Within DFT (PBE), Ge4SSeTe2 (P2/m) is found to have a lowest optical phonon frequency at Γ (imaginary shown as negative) of -120.1 cm⁻¹.
Within PET-OMat-S (machine-learned potential), Sm2CuS4 (I4/mmm, #139) is found to have a lowest optical phonon frequency at Γ (imaginary shown as negative) of -122.7 cm⁻¹.
Mg2SiGeO6 (R3, #146) ((0001) biaxial strain, ε∥ = +1.5%, ε⊥ = 0) was studied in DFT (LDA), where its lowest optical phonon frequency at Γ (imaginary shown as negative) equals 241.9 cm⁻¹, its one-third of the trace of the high-frequency dielectric tensor equals 3.406, its mean long-wavelength refractive index equals 1.846 and its signed birefringence (nε − nω) equals -0.088.
LiNiAl2 (Fm-3m, #225) was studied in DFT (r2SCAN), where its lowest optical phonon frequency at Γ (imaginary shown as negative) equals 225.3 cm⁻¹.
Ba2TiSnO6 (Fm-3m, #225) (ε_biax = -1.2% in the (001) plane) was studied in DFT (PBEsol), where its lowest optical phonon frequency at Γ (imaginary shown as negative) equals 108.6 cm⁻¹, its one-third of the trace of the high-frequency dielectric tensor equals 5.281, its mean long-wavelength refractive index equals 2.298 and its signed birefringence (nε − nω) equals -0.003.
Within LAK, a free-standing 2D crystal of MoTe2 is found to have a lowest optical phonon frequency at Γ (imaginary shown as negative) of 115.0 cm⁻¹.
MgZn3O4 (I-42m, #121) (ε_biax = -3% in the (100) plane) was studied in rigid-ion Morse (force field), where its lowest optical phonon frequency at Γ (imaginary shown as negative) equals 170.5 cm⁻¹.
Within DFT (LDA), K2S (Fm-3m, #225) is found to have a lowest optical phonon frequency at Γ (imaginary shown as negative) of 133.8 cm⁻¹.
Within revPBE+D3(BJ)-ATM, rocksalt LaSb (Fm-3m, #225) (ε_biax = +1% in the (001) plane) is found to have a lowest optical phonon frequency at Γ (imaginary shown as negative) of 120.3 cm⁻¹.
Nb2WMoS8 (Pmm2, #25) was studied in PBE+D3(BJ), where its lowest optical phonon frequency at Γ (imaginary shown as negative) equals 25.71 cm⁻¹.
Within MACE-MPA-0 (machine-learned potential), HfTi2C3 (P-3m1) is found to have a lowest optical phonon frequency at Γ (imaginary shown as negative) of 153.8 cm⁻¹.
V4C3N (Pm-3m, #221) was studied in PET-OMat-S (machine-learned potential), where its lowest optical phonon frequency at Γ (imaginary shown as negative) equals 124.9 cm⁻¹.
marcasite-type RuAs2 (Pnnm) (+1% uniaxial strain along [010]) was studied in SevenNet-0 (machine-learned potential), where its lowest optical phonon frequency at Γ (imaginary shown as negative) equals 65.09 cm⁻¹.
Within PET-OMat-S (machine-learned potential), Pt4AgPdSn2 (R3m, #160) is found to have a lowest optical phonon frequency at Γ (imaginary shown as negative) of 27.38 cm⁻¹.
ZnSiN2 (P3m1, #156) ((0001) biaxial strain, ε∥ = +2.4%, ε⊥ = 0) was studied in DFT (PBE), where its lowest optical phonon frequency at Γ (imaginary shown as negative) equals 167.5 cm⁻¹.
Mn3Ni (Pm-3m) was studied in PET-OMat-S (machine-learned potential), where its lowest optical phonon frequency at Γ (imaginary shown as negative) equals 172.8 cm⁻¹.
Within DFT (PBEsol), Al5P2As2Sb (Imm2) is found to have a lowest optical phonon frequency at Γ (imaginary shown as negative) of 58.12 cm⁻¹.
Within PET-OMat-S (machine-learned potential), CsSrGa4H4 (P2/m) is found to have a lowest optical phonon frequency at Γ (imaginary shown as negative) of 43.52 cm⁻¹.
Within DFT (PBE), Ca3Ag3P2Sb (P-6, #174) (in the unit cell of Ca3Ag3P2As) is found to have a lowest optical phonon frequency at Γ (imaginary shown as negative) of 69.90 cm⁻¹.
Within DFT (r2SCAN), CdZn3SO3 (Pm, #6) (ε_biax = +1.5% in the (001) plane) is found to have a lowest optical phonon frequency at Γ (imaginary shown as negative) of 40.92 cm⁻¹.
wurtzite CdSe (uniaxial strain ∥ [0001]: -1%) was studied in DFT (PBE), where its lowest optical phonon frequency at Γ (imaginary shown as negative) equals 35.53 cm⁻¹.
SnGeSi6 (R3m, #160) was studied in GFN1-xTB (tight binding), where its lowest optical phonon frequency at Γ (imaginary shown as negative) equals 59.47 cm⁻¹.
Within DFT (PBE), a free-standing 2D crystal of ReSSe is found to have a lowest optical phonon frequency at Γ (imaginary shown as negative) of 150.6 cm⁻¹.
Within MACE-MPA-0 (machine-learned potential), SnWO5 (Amm2, #38) is found to have a lowest optical phonon frequency at Γ (imaginary shown as negative) of -60.69 cm⁻¹.
Within DFT (PBE), GaAl5N6 (R3, #146) is found to have a lowest optical phonon frequency at Γ (imaginary shown as negative) of 199.0 cm⁻¹, a one-third of the trace of the high-frequency dielectric tensor of 4.738, a mean long-wavelength refractive index of 2.177 and a signed birefringence (nε − nω) of 0.047.
CsYAg8 (C2/m) was studied in PET-OMat-S (machine-learned potential), where its lowest optical phonon frequency at Γ (imaginary shown as negative) equals 20.81 cm⁻¹.
GaAlSb2 (Pmc21) (+3.6% shear strain between [100] and [010]) was studied in MACE-MPA-0 (machine-learned potential), where its lowest optical phonon frequency at Γ (imaginary shown as negative) equals 44.31 cm⁻¹.
V4N (Pm-3m, #221) was studied in DFT (PBEsol), where its lowest optical phonon frequency at Γ (imaginary shown as negative) equals 191.7 cm⁻¹.
Within MACE-MPA-0 (machine-learned potential), AuGaSe2 (P3m1, #156) is found to have a lowest optical phonon frequency at Γ (imaginary shown as negative) of 26.67 cm⁻¹.
HgZnSe2 (P3m1, #156) was studied in optB88-vdW, where its lowest optical phonon frequency at Γ (imaginary shown as negative) equals 24.06 cm⁻¹.
Within PET-OMat-S (machine-learned potential), TiCrRu2N2 (P4mm) is found to have a lowest optical phonon frequency at Γ (imaginary shown as negative) of -208.5 cm⁻¹.
LiLa2ZnTl2 (P-6m2) was studied in MACE-MPA-0 (machine-learned potential), where its lowest optical phonon frequency at Γ (imaginary shown as negative) equals -48.33 cm⁻¹.